Formula  System  Theory  Remark  Energy relative to AbCaB CaBcA stacking [meV per unit cell]  vdW gap d_vdW (atomic plane to atomic plane) [Å]
a parallel bilayer of Sb2Te3 midway between AbCaB CaBcA and AbCaB AbCaB stacking  sites lettered from the bottom, anions in capitals  optB86b-vdW  not checked against measurements; sensitive to the choice of valence shells  59.85  3.076